Calculated properties

ωB97X-D3(BJ) run on reactant complex of the gas-phase reaction Hf(CH3O)3Cp + Si(NH2)4 → Hf(CH3O)3(NH2) + Si(NH2)3(cyclo[CHCHCHCHCH]), singlet; second reactant: a molecular model of an amino group; surface modeled: silicon nitride finished: Si-C distance (bond that the reaction forms) = 4.71 Å, Si-C Mayer bond order (bond that the reaction forms) = 0.00
a collision-limit estimate on PBE0-D3(BJ) run on the gas-phase reaction PCl → P + Cl (remark: not checked against measurements) finished: log10 of an upper bound on the high-pressure rate constant in s⁻¹ (200 °C) = -22.7, log10 of an upper bound on the high-pressure rate constant in s⁻¹ (300 °C) = -16.1, log10 of an upper bound on the high-pressure rate constant in s⁻¹ (400 °C) = -11.5
r2SCAN+rVV10 run on wurtzite AlN with Ca on 8.33% of the cation sites and Hf on 8.33% of the cation sites, (0001) film at +1% biaxial strain, one quasi-random Al40Ca4Hf4N48 cell finished: effective coordination number of Al = 3.9, mean bond length of Al = 1.909 Å, effective coordination number of Ca = 4.0, mean bond length of Ca = 2.261 Å, effective coordination number of Hf = 4.1, mean bond length of Hf = 2.059 Å
HSE06-D3//r2SCAN+rVV10 run on CF2 adsorbed on bare monoclinic ZrO2(-111), coverage 0.75 per nm², intact (remark: not checked against measurements; partly dissociated, with a bond stretched by over 18%; at best metastable, as a reacted form is lower in r2SCAN+rVV10; a bond of the surface opens) finished: adsorption energy (negative if bound) = -2.14 eV
HSE06 run on unsaturated bond on a Ge atom bonded to three other Ge atoms, close to the interface of GeO2 on Ge(001), model 2, 2.3 Å from interface 1 on the Ge side (remark: one site in one model; shallow levels aren't counted) finished: stable charge across the gap of Ge = -1 e
r²SCAN run on InGaZnO4 (IGZO) (#10), point defect P_O, with an ordered cation distribution, O site with local environment 2 Ga + 2 Zn, mean neighbour distance 2.03 Å, net spin moment 1 μB when the charge is 0 and 0 μB when it is -1, in a metastable geometry when it is -1 (remark: one charge is never the lowest (negative U)) finished: mass-weighted displacement ΔQ between the charge states (0/-1) = 4.93 amu^½ Å, largest displacement of an atom between the charge states (0/-1) = 0.39 Å
ωB97M-V//ωB97X-D3(BJ) run on PF3⁻ + Ni(CO)3 fragmentation channel of gas-phase Ni(CO)3(PF3)⁻ (remark: not checked against measurements) finished: dissociation energy at 0 K = 1.57 eV
transition-state theory on PBEsol with r2SCAN+rVV10's prefactor run on isolated Mo adatom at a close-packed step edge of Ir(100) (remark: the same calculation in r2SCAN+rVV10 missed its lab check on barriers; the prefactor is assumed, and may be tenfold off) finished: rate per path of descending the step by exchange (25 °C) = 1.8e-08 s⁻¹, rate per path of descending the step by exchange (100 °C) = 0.00022 s⁻¹, rate per path of descending the step by exchange (250 °C) = 9.8 s⁻¹, rate per path of descending the step by exchange (400 °C) = 3800 s⁻¹